DFT results

W on Se's site in free-standing monolayer WSe2 (2H) under 2% biaxial compression by HSE06 (remark: the same atoms are lower as another defect; such values missed their lab check) -> transition level above valence band (+1/0) 0.77 eV, transition level below conduction band (+1/0) 1.38 eV, transition level relative to the vacuum level (+1/0) -4.63 eV, transition level above valence band (0/-1) 1.82 eV, transition level below conduction band (0/-1) 0.33 eV, transition level relative to the vacuum level (0/-1) -3.58 eV